Computed values

c-boron nitride, Ti at an interstitial site, charge state q = 0
functional: r²SCAN
radial distance R of the 3 nearest B atoms from Ti: 1.90 Å
longitudinal force constant ΦL(Ti–B) for the 3 B atoms nearest to Ti: 19.6 eV/Å²
4th shortest Ti–B interatomic distance: 1.92 Å
k_stretch(Ti–B) for the 4th nearest B: 25.3 eV/Å²
radial distance R of the 3 nearest N atoms from Ti: 1.93 Å
longitudinal force constant ΦL(Ti–N) for the 3 N atoms nearest to Ti: 16.5 eV/Å²

thermal ALD cycle NiCl2 / purge / (CH3)2NNH2 / purge for Ni on Ni(111), doses: 10 Pa for 2 s then 100 Pa for 10 s, with 5 s purges
functional: a mean-field microkinetic model on rev-vdW-DF2 (worse than guessing on published processes)
remark: this model missed its lab check; growth may be false or begin too cold, as the functionals may put it too far downhill; by-products leave only because the model's crowding weakens their binding; unlimited, CVD-like growth from an endless supply of gas, with solid C favoured
net growth per cycle (GPC) of Ni at 400 °C: 3.8 atoms/nm²

non-crystalline HfOF2, reaction HfBr3* + F* + HBr(g) → HfBr4* + HF(g) at a top Hf atom (originally bonded to 6 F), surface unit cell of 1.39 nm²
functional: RPBE//r²SCAN+rVV10
remark: not checked against measurements; a state may be metastable; one site of one small amorphous model
ΔE_rxn for the ligand-uptake step: 1.12 eV

the aqueous cleavage of the Si-N bond of Si(CH3)(NH2)2-NHSiH3 (a cluster model of SiCN) by HO2⁻ (keeping its O-O bond), 3 further explicit waters, etchant at 1 mol/L, associative path
functional: PBE0-D3(BJ)/SMD//B3LYP-D4
remark: this method missed its lab check; ωB97M-V's Si-N barriers are far below those from measured etch rates
ΔG‡ at 25 °C (maximum rise in G from the reactants or any prior minimum): 66.2 kJ mol⁻¹
lg(k/s⁻¹) per bond from Eyring theory at 25 °C and c(etchant) = 1 mol/L: 1.2

α-quartz SiO2 (P3221), Ge on Si's site next to Zr on Si's site, net spin 0 μB at charge 0 and 1 μB at charge -1
functional: HISS
remark: the same atoms are lower as another defect; the pair isn't bound at some charges; from an extrapolated curve; such values missed their lab check
relaxation energy in charge state -1, from the equilibrium geometry of charge state 0: 3.60 eV

O* on Al/Sc-terminated Al3Sc(111), O adlayer at 10.3 at./nm² (9 at./cell), energetically preferred site of the most weakly held atom, rest of the layer still on the surface
functional: rev-vdW-DF2
remark: the layer reconstructs the surface, and other reconstructions may be lower
d_min(O–Sc): 2.34 Å

step Ir(CH2CHCH2)3* + O* → Ir(CH2CHCH2)2* + CH2CH(CH2)O* on Ir(111) with a preadsorbed O coverage of 5.0 nm⁻², 1.61 nm² surface supercell
functional: harmonic transition-state theory on RPBE//rev-vdW-DF2
remark: a lower path may have been missed; only an estimate, as no saddle converged; may be too fast, as any rise to the separated fragments isn't counted
log10 of the forward reaction rate per site in s⁻¹ at unit coverages and 200 °C: -8.3
log10 of the forward reaction rate per site in s⁻¹ at unit coverages and 300 °C: -4.7
log10 of the forward reaction rate per site in s⁻¹ at unit coverages and 400 °C: -2.2

pristine NiAl(110), ordered monolayer of the phosphonic acid C7H9O3P (R-PO(OH)2 → RPO3H* + ½ H2, R = benzyl), molecules packed at 3.46 per nm², 2 to a cell
functional: optB88-vdW on rev-vdW-DF2 geometries
remark: not checked against measurements; noisy by about 0.05 eV
bare-substrate work function: 4.89 eV

aqueous cleavage of the Si-As bond of SiF3-AsH2 (a cluster model of arsenic-doped silicon) by F⁻, 3 additional explicit H₂O, etchant at 1 mol L⁻¹, associative reaction path
functional: DLPNO-CCSD(T)/CBS//B3LYP-D4 plus ωB97M-V/SMD solvation
remark: this method missed its lab check
ΔG‡ at 25 °C (maximum rise in G from the reactants or any prior minimum): 48.3 kJ mol⁻¹
lg(k/s⁻¹) per bond from Eyring theory at 25 °C and c(etchant) = 1 mol/L: 4.3

bare β-Si3N4(0001), surface N atom (bonded to 2 Si, and to C and Co of the adsorbate; 0.3 Å below the adsorbate-free surface's top heavy atom) beside intact adsorbed dicobalt hexacarbonyl tert-butylacetylene, coverage 0.67 per nm²
functional: r²SCAN+rVV10
remark: the surface is metastable, as it has a lower form; partly dissociated, with a bond stretched by over 18%; at best metastable, as a reacted form is lower; a bond of the surface opens
distance from N to its nearest bonded Si neighbour: 1.80 Å
longest N-Si bond distance: 1.83 Å
surface–adsorbate N–C bond length: 1.41 Å
surface–adsorbate N–Co bond length: 2.14 Å

disilicon dinitride oxide (Si2N2O) (No. 36), Si-site Ni, charge -1, spin 3/2, about C1 symmetry, nucleus: Si with 1 O at 1.63 Å and 3 N at 1.68 to 1.73 Å, 3.0 Å from the atom with the most spin
functional: r²SCAN on HSE06 geometries
N↑ − N↓ in the atom's Voronoi cell: 0.008 electrons

gaseous Ni(Me-amd)2, name: bis(N,N'-dimethylacetamidinato)nickel
functional: binary-encounter-Bethe (BEB) theory on Hartree-Fock orbitals with an ωB97M-V threshold
remark: not checked against measurements; its ionization threshold is unsure
⟨σ_ion v⟩ for Maxwellian electrons at kT_e = 2 eV: 1.3e-15 m³/s
⟨σ_ion v⟩ for Maxwellian electrons at kT_e = 3 eV: 7.2e-15 m³/s
⟨σ_ion v⟩ for Maxwellian electrons at kT_e = 5 eV: 3.9e-14 m³/s
⟨σ_ion v⟩ for Maxwellian electrons at kT_e = 10 eV: 2e-13 m³/s

HfS2 (P-3m1) with As replacing 1.04% of the S atoms, i.e. 3.1×10²⁰ As atoms per cm³, layered bulk, neutral dopants in a periodic supercell, undoped r2SCAN+rVV10 lattice parameters, without SOC
functional: LAK on r²SCAN+rVV10 geometries
remark: not checked against measurements; the valence band edge is ill-defined
calculated mean in-gap impurity-band position ⟨EIB⟩ − E_VBM (majority spin): 0.05 eV
calculated energy of the in-gap impurity band bottom in the majority-spin channel with respect to the valence band edge: 0.00 eV
calculated upper limit of the majority-spin band of impurity gap states above the valence-band maximum (VBM): 0.13 eV
occupancy of the majority-spin in-gap impurity band: 100 %
projection of the spin-up (majority) in-gap impurity band onto the As atom: 20 %
total projected weight on As's neighbors of the in-gap impurity states in the majority spin channel: 10 %

sodium chloride (NaCl) (No. 225), stretched along [111], otherwise unconstrained
functional: HSE06 on r²SCAN geometries
remark: the same calculation in r2SCAN missed its lab check; in r2SCAN an instability sets in before the peak
theoretical tensile strength (estimated at the strain of the r2SCAN stress peak): 12.1 GPa

amorphous ternary oxide containing gallium and zinc in a mole ratio of 1 to 1, Zn atom (bonded to 4 O; 3.88 Å from the defect) at an O vacancy with one H 2.2 Å away (charge -1; as H on metal; the missing O was bonded to 1 Ga and 3 Zn; the metals nearest to the vacant site are Zn at 1.5 Å, Zn at 1.9 Å, Zn at 2.1 Å, Ga at 2.3 Å and Ga at 3.4 Å)
functional: LAK on r²SCAN geometries
remark: such values missed their lab check; a learned potential made the glass; the structure isn't a minimum in HSE06; metals trap two of the electrons
C_Q(⁶⁷Zn): 14.5 MHz

4H-SiC (P63mc), interstitial Mo, 4H polytype, charge +3, spin 3/2, about C3v symmetry, nucleus: Si with 4 C at 1.88 to 1.91 Å, 3.69 Å from the atom with the most spin, mean of 3 alike
functional: PBEsol on HSE06 geometries
remark: the ground state is unsure
N↑ − N↓ in the atom's Voronoi cell: 0.013 electrons